DFT results

PBE gives a neutral Cu interstitial in Al3BN4 (Cmc21) (32-atom cell) (remark: doubtful: the moment doesn't fit the electron count, so bands are partly filled on this k-mesh) a net μ_spin per cell of 0.782 Bohr magnetons and a largest local spin magnetic moment μ_spin of 0.044 Bohr magnetons.

PBE predicts that a neutral Al_Co center in B2 AlCo (#221) (32-atom supercell) (remark: doubtful) has a net μ_spin per cell of 0.890 Bohr magnetons.

rSCAN predicts that Al substituting for Si in GeSiO4 (I-4) (1 in 5) has a net μ_spin per cell of 1 Bohr magnetons and a largest local spin magnetic moment μ_spin of 0.195 Bohr magnetons.

PBEsol gives a neutral V_P center (next to 3 Al and 1 In) in CuPt-type In0.5Al0.5P (28-atom supercell) a net μ_spin per cell of 1 Bohr magnetons and a largest local spin magnetic moment μ_spin of 0.049 Bohr magnetons.